DFT results

C4H2BrIN2 (Pnma) by r²SCAN+rVV10 shifted to the HSE06 gap => direct optical absorption onset E_onset at 1 μm⁻¹ 4.05 eV, calculated blueshift of the absorption onset from the bandgap 0.17 eV, direct optical absorption onset E_onset at 10 μm⁻¹ 4.17 eV, optical absorption coefficient for vertical transitions at a wavelength of 589 nm 0.00 per μm, ideal PCE at 0.5 μm absorber thickness (direct transitions only) 0.0 %
LaI2F (P63/mmc) by r²SCAN shifted to the HSE06 gap + spin-orbit coupling => direct optical absorption onset E_onset at 1 μm⁻¹ 3.43 eV, calculated blueshift of the absorption onset from the bandgap 0.06 eV, direct optical absorption onset E_onset at 10 μm⁻¹ 4.07 eV, optical absorption coefficient for vertical transitions at a wavelength of 589 nm 0.00 per μm, ideal PCE at 0.5 μm absorber thickness (direct transitions only) 1.6 %
Br4 Cu1 K1 Sr1 (P21/m) by r²SCAN+rVV10 shifted to the HSE06 gap => direct optical absorption onset E_onset at 1 μm⁻¹ 4.26 eV, calculated blueshift of the absorption onset from the bandgap 0.30 eV, direct optical absorption onset E_onset at 10 μm⁻¹ 5.49 eV, optical absorption coefficient for vertical transitions at a wavelength of 589 nm 0.00 per μm, ideal PCE at 0.5 μm absorber thickness (direct transitions only) 0.0 %
O3 Rb2 Si1 (P21/c) by r²SCAN shifted to the HSE06 gap => direct optical absorption onset E_onset at 1 μm⁻¹ 6.01 eV, calculated blueshift of the absorption onset from the bandgap 0.83 eV, direct optical absorption onset E_onset at 10 μm⁻¹ 7.06 eV, optical absorption coefficient for vertical transitions at a wavelength of 589 nm 0.00 per μm, ideal PCE at 0.5 μm absorber thickness (direct transitions only) 0.0 %